Within r²SCAN+rVV10, an S vacancy with added 2 H near the interface of amorphous SiO2 on monolayer MoS2 (1.5 Å into the monolayer MoS2 from interface 1) (remark: one site in one model; the same calculation in HSE06 missed its lab check) is found to have an E(+2/+1) − E_v, 1L-MoS2 of 0.25 eV, an E(+1/0) − E_v, 1L-MoS2 of 0.48 eV and an E(0/-1) − E_v, 1L-MoS2 of 1.31 eV.